{"formula": "amorphous SiO2 with 4.1 OH per nm²", "case": "RuO4 adsorbed on a full inhibitor layer of trimethoxy(propyl)silane (bound by Si(nPr)(OMe)3 + H* → SiC5H13O2* + CH4O; 2.8 per nm²), less one molecule per cell,, 1.45 nm² cell", "xc": "transition-state theory on r2SCAN+rVV10", "remark": "not checked against measurements; one patch of a glass that a learned potential made; the slab has a lower form; with estimated vibrations", "Arrhenius activation energy of molecular desorption (250 °C) [eV]": 0.57, "log10 of the prefactor of molecular desorption in s⁻¹ (250 °C)": 15.4, "log10 of the rate constant of molecular desorption in s⁻¹ (150 °C)": 8.6, "log10 of the rate constant of molecular desorption in s⁻¹ (250 °C)": 9.9, "log10 of the rate constant of molecular desorption in s⁻¹ (350 °C)": 10.8}